DFT results

1. *CH3NH → *CH3 + *NH on the Si-terminated (112) facet of tetragonal-phase MoSi2: RPBE//rev-vdW-DF2 forward barrier Ea,fwd, referenced to the adsorbed reactant 2.41 eV
2. the reaction Ir(CH3C(O)CC(CH3)O)(acac)2* → Ir(acac)2* + CH3C(O)CC(CH3)O* on Ir(211), acac: acetylacetonate: RPBE//rev-vdW-DF2 (remark: the barrier may be too low, as DFT didn't follow the whole path) forward barrier Ea,fwd, referenced to the adsorbed reactant 0.32 eV